Calculated properties

According to transition-state theory on optB88-vdW//r²SCAN+rVV10, bis(ethylcyclopentadienyl)ruthenium adsorbed on a full inhibitor layer of CF3C2H4SH (bound by CF3C2H4SH → C3H4SF3* + ½ H2; 5.6 per nm²) on bare TiN(100) (1.78 nm² cell) (remark: not checked against measurements; with estimated vibrations) has a Arrhenius activation energy of molecular desorption (250 °C) of 0.82 eV, a log10 of the rate constant of molecular desorption in s⁻¹ (150 °C) of 8.4, a log10 of the rate constant of molecular desorption in s⁻¹ (250 °C) of 10.3 and a log10 of the rate constant of molecular desorption in s⁻¹ (350 °C) of 11.6.
At the transition-state theory on optB88-vdW//r²SCAN+rVV10 level, HfCl4 adsorbed on a full inhibitor layer of benzenethiol (bound by PhSH → C6H5S* + ½ H2; 2.0 per nm²) on bare W(110) surface (1.48 nm² cell) (remark: not checked against measurements; with estimated vibrations) shows a Arrhenius activation energy of molecular desorption (250 °C) of 0.72 eV, a log10 of the rate constant of molecular desorption in s⁻¹ (150 °C) of 9.8, a log10 of the rate constant of molecular desorption in s⁻¹ (250 °C) of 11.4 and a log10 of the rate constant of molecular desorption in s⁻¹ (350 °C) of 12.5.